First-principles data

We ran r2SCAN on HfTiCAs in P-3m1 and found that its unscreened Drude plasma energy is 4.07 eV, its smallest eigenvalue of the unscreened plasma frequency tensor is 2.61 eV, its lowest volume plasmon energy Ep is 20.49 eV, its percentage of solar radiation absorbed by an opaque slab is 51 %, its VLT (10 nm film) is 26 % and its width of the hyperbolic region is 0.09 eV.
We ran r2SCAN on V2MoCr in F-43m and found that its unscreened Drude plasma energy is 7.10 eV, its lowest volume plasmon energy Ep is 11.04 eV, its percentage of solar radiation absorbed by an opaque slab is 34 %, its VLT (10 nm film) is 13 % and its interband ε2 averaged over 800–2500 nm is 34.
We ran r2SCAN on Au2AlSn in P21/m and found that its unscreened Drude plasma energy is 6.39 eV, its smallest eigenvalue of the unscreened plasma frequency tensor is 5.61 eV, its lowest volume plasmon energy Ep is 12.22 eV, its −ε1/ε2 at 633 nm is 0.80, its percentage of solar radiation absorbed by an opaque slab is 24 % and its VLT (10 nm film) is 16 %.
When Y2CuGa3 in P3m1 is calculated with r2SCAN, the unscreened Drude plasma energy is 2.51 eV, the smallest eigenvalue of the unscreened plasma frequency tensor is 1.40 eV, the lowest volume plasmon energy Ep is 13.85 eV, the percentage of solar radiation absorbed by an opaque slab is 45 %, the VLT (10 nm film) is 18 % and the width of the hyperbolic region is 0.07 eV.
We ran r2SCAN on Y5CuAu4 in P4/mmm and found that its unscreened Drude plasma energy is 4.99 eV, its smallest eigenvalue of the unscreened plasma frequency tensor is 4.43 eV, its lowest volume plasmon energy Ep is 12.04 eV, its −ε1/ε2 at 633 nm is 0.64, its percentage of solar radiation absorbed by an opaque slab is 38 % and its VLT (10 nm film) is 54 %.
We ran r2SCAN on CaPtCuGa2 in I-4m2 and found that its unscreened Drude plasma energy is 6.07 eV, its smallest eigenvalue of the unscreened plasma frequency tensor is 5.55 eV, its lowest volume plasmon energy Ep is 13.72 eV, its −ε1/ε2 at 633 nm is 1.4, its percentage of solar radiation absorbed by an opaque slab is 27 % and its VLT (10 nm film) is 43 %.
We ran r2SCAN on LaRhPdSn2 in P21/m and found that its unscreened Drude plasma energy is 4.27 eV, its smallest eigenvalue of the unscreened plasma frequency tensor is 2.84 eV, its lowest volume plasmon energy Ep is 13.10 eV, its −ε1/ε2 at 633 nm is 0.19, its percentage of solar radiation absorbed by an opaque slab is 42 % and its VLT (10 nm film) is 40 %.
We ran r2SCAN on HfTaGa in Ima2 and found that its unscreened Drude plasma energy is 3.10 eV, its smallest eigenvalue of the unscreened plasma frequency tensor is 2.63 eV, its lowest volume plasmon energy Ep is 18.49 eV, its percentage of solar radiation absorbed by an opaque slab is 45 %, its VLT (10 nm film) is 25 % and its width of the hyperbolic region is 0.00 eV.
We ran r2SCAN on ScRhPdZn in F-43m and found that its unscreened Drude plasma energy is 3.98 eV, its lowest volume plasmon energy Ep is 12.92 eV, its −ε1/ε2 at 633 nm is 0.23, its percentage of solar radiation absorbed by an opaque slab is 41 %, its VLT (10 nm film) is 31 % and its interband ε2 averaged over 800–2500 nm is 38.
When Ti4AgIn in Cmmm is calculated with r2SCAN, the unscreened Drude plasma energy is 3.28 eV, the lowest volume plasmon energy Ep is 12.96 eV, the −ε1/ε2 at 633 nm is 0.01, the percentage of solar radiation absorbed by an opaque slab is 40 %, the VLT (10 nm film) is 19 % and the width of the hyperbolic region is 0.00 eV.
When TiTaCAs in P63mc is calculated with r2SCAN, the unscreened Drude plasma energy is 2.79 eV, the lowest volume plasmon energy Ep is 21.62 eV, the percentage of solar radiation absorbed by an opaque slab is 46 %, the VLT (10 nm film) is 27 %, the width of the hyperbolic region is 0.00 eV and the interband ε2 averaged over 800–2500 nm is 40.
We ran r2SCAN on La4RuPd3 in Pmm2 and found that its unscreened Drude plasma energy is 3.63 eV, its smallest eigenvalue of the unscreened plasma frequency tensor is 3.15 eV, its lowest volume plasmon energy Ep is 10.70 eV, its percentage of solar radiation absorbed by an opaque slab is 45 %, its VLT (10 nm film) is 25 % and its width of the hyperbolic region is 0.00 eV.